Computed values

LDA+SOC gives 1T-SiTe2 (space group P-3m1) a DOS near E_F (about ±0.2 eV) of 0.452 states/eV per atom and a mean carrier speed at the Fermi energy of 5.329 10⁵ m/s.
MACE-MPA-0 (machine-learned potential) predicts that Co3CuNi2 (space group P3m1, #156) has a mean atomic volume of 11 Å^3/atom.